As measured, Si (Fd-3m) has a smallest direct gap of 3.4 eV (300 K).
Q: What does HSE06 give for diamond cubic Si [Fd-3m]?
A: The calculated min. direct gap is 3.31 eV.

Task: estimate the r2SCAN result for a neutral vacant Ta site in zircon-type TaBO4 (Ta-rich).
Answer: E_f 18.81 eV

Q: What does r²SCAN+rVV10 give for SnCa3S4 [I4_132]?
A: The calculated E_gap is 2.14 eV.

Task: estimate the r2SCAN result for the (201) facet of Cu2Pt5Si [Pbam].
Answer: surface energy γ 1.56 J/m^2

Task: estimate the r2SCAN result for TiHfPtSr3O9 [P2_1/c].
Answer: ρ 7.27 g/cm3, energy relative to the most stable decomposition products 4 meV per atom and cohesive energy per atom 6.13 eV per atom

Q: What does r2SCAN give for the (113) facet of Al13Ti5Hf2 [P4/mmm]?
A: The WF is 4.22 eV.

Q: What does r²SCAN+rVV10 give for KNaIr4Zn2Si4 [Pmma]?
A: The net magnetic moment μ is 0.00 μB per atom.

Task: estimate the r2SCAN result for InSiAsO6 [P312].
Answer: formation energy -2.05 eV per atom